Simulation summary

| formula | system | theory | remark | result |
|---|---|---|---|---|
| rearranged form of amorphous HfO2 with F, then modified (O replaced by 2 F: 3.3 per nm²) | recoil ejection of HfF from the surface, single trajectory, 15.31 eV kick to the whole HfF group along the outward normal (1 Hf-O and 5 Hf-F surface bonds, Hf 2.21 Å below the topmost atom), 1.19 nm² cell at 0 K, fragment taken as the kicked atoms with the ligands they carried, less any lost on the way | r²SCAN molecular dynamics | may be off, as the trajectory didn't conserve energy well; a learned potential made the glass | local magnetic moment of the ejected fragment (atomic spheres) at 14.71 fs 0.00 μB; local magnetic moment of the ejected fragment (atomic spheres) at 27.47 fs 0.00 μB; local magnetic moment of the ejected fragment (atomic spheres) at 46.53 fs 0.00 μB; local magnetic moment of the ejected fragment (atomic spheres) at 65.2 fs 0.00 μB; local magnetic moment of the ejected fragment (atomic spheres) at 88.45 fs 0.00 μB; local magnetic moment of the ejected fragment (atomic spheres) at 114.45 fs 0.00 μB |
| (110)-oriented tungsten with 10.6 × 10¹⁴ hydrogen atoms/cm² added to its bare surface | recoil ejection of WH from the surface, single trajectory, E_recoil = 11.46 eV, whole-group kick of WH (shared ligands counted) outward along the normal, 10 W-W + 2 W-H + 2 H-W anchoring bonds, W depth 1.06 Å below the highest atom, 0.85 nm² cell at 0 K, departing fragment = kicked atoms + attached ligands − anything broken off | r²SCAN molecular dynamics | - | local magnetic moment of the ejected fragment (atomic spheres) at 16.19 fs 0.00 μB; local magnetic moment of the ejected fragment (atomic spheres) at 31.59 fs 1.42 μB; local magnetic moment of the ejected fragment (atomic spheres) at 50.38 fs 2.19 μB; local magnetic moment of the ejected fragment (atomic spheres) at 70.54 fs 2.48 μB; local magnetic moment of the ejected fragment (atomic spheres) at 96.57 fs 3.83 μB; local magnetic moment of the ejected fragment (atomic spheres) at 129.9 fs 4.19 μB |
| (110)-oriented aluminum with 13.3 × 10¹⁴ chlorine atoms/cm² added to its bare surface | recoil ejection of AlCl from the surface, kick along the outward normal to the group fragment of 1 Al and 1 Cl as a whole with ligands that it shared with its neighbours, which has 6 Al-Al and 1 Cl-Al bonds to the surface and whose Al lies 5.69 Å below the highest atom, 0.90 nm² cell at 0 K, one trajectory after a recoil of 6.039 eV, the departing fragment being the kicked atoms with any ligands that hung on them, less any that have broken away | r²SCAN molecular dynamics | may be off, as the trajectory didn't conserve energy well | local magnetic moment of the ejected fragment (atomic spheres) at 643.1 fs 0.00 μB; local magnetic moment of the ejected fragment (atomic spheres) at 767.77 fs 0.00 μB; local magnetic moment of the ejected fragment (atomic spheres) at 892.43 fs 0.00 μB; local magnetic moment of the ejected fragment (atomic spheres) at 1013.2 fs 0.00 μB; local magnetic moment of the ejected fragment (atomic spheres) at 1017.1 fs 0.00 μB; local magnetic moment of the ejected fragment (atomic spheres) at 1032.68 fs 0.00 μB |
| reconstructed amorphous InGaZnO4 with OH, then OH replaced by F at 3.4 per nm² | recoil ejection of InF from the surface, single trajectory, 8.959 eV kick to the whole InF group along the outward normal (4 In-O and 1 In-F surface bonds, In 1.99 Å below the topmost atom), 1.16 nm² cell at 0 K, fragment taken as the kicked atoms with the ligands they carried, less any lost on the way | r²SCAN molecular dynamics | may be off, as the trajectory didn't conserve energy well; a learned potential made the glass | local magnetic moment of the ejected fragment (atomic spheres) at 14.8 fs 0.00 μB; local magnetic moment of the ejected fragment (atomic spheres) at 31.3 fs 0.00 μB; local magnetic moment of the ejected fragment (atomic spheres) at 47.8 fs 0.00 μB; local magnetic moment of the ejected fragment (atomic spheres) at 70.3 fs 0.00 μB; local magnetic moment of the ejected fragment (atomic spheres) at 95.8 fs 0.00 μB; local magnetic moment of the ejected fragment (atomic spheres) at 133.3 fs 0.00 μB |